Li2AlON in R3m, No. 160 by r2SCAN meta-GGA => formation energy -1.8 eV/atom
CaNi2As2 in I4/mmm, No. 139 by DFT (PBE) => formation energy -0.7 eV/atom
UAu4Cd2 in I4/mmm, No. 139 by r2SCAN meta-GGA => formation energy -0.4 eV/atom
Sr2HfZrSb2 in P-4m2, No. 115 by r²SCAN+rVV10 => formation energy -0.8 eV/atom
Hf2Si in I4/mcm, No. 140 by r2SCAN meta-GGA => formation energy -0.8 eV/atom; vs measured: formation enthalpy -188.3 kJ/mol
Na3AuS2 in R-3c by r2SCAN meta-GGA => formation energy -1.1 eV/atom
Li3AgO2 in Iba2 by r2SCAN meta-GGA => formation energy -1.5 eV/atom
ordered inverse spinel Mg2SnO4 in P4122, No. 91 by r2SCAN meta-GGA => formation energy -2.5 eV/atom
Co2CuGe in P-3m1, No. 164 by r2SCAN meta-GGA => formation energy 0.1 eV/atom
CrBe3 in Pm-3m by DFT (PBE) => formation energy -0.1 eV/atom
CsZr2As3 in P-3m1 by r2SCAN meta-GGA => formation energy -1.1 eV/atom
Ti3SnH in Pm-3m, No. 221 by r²SCAN+rVV10 => formation energy -0.5 eV/atom
ZrBrCl in P-3m1, No. 164 by HSE06+D3 => formation energy -1.7 eV/atom
double perovskite NaBa2IO6 by r²SCAN+rVV10 => formation energy -2.1 eV/atom
DyAlO3 in R-3c by r2SCAN meta-GGA => formation energy -3.6 eV/atom; vs measured: DyAlO3 (perovskite, Pnma): formation enthalpy -1794.6 kJ/mol (298 K)
CsSiN2H in Cm, No. 8 by r²SCAN+rVV10 => formation energy -0.8 eV/atom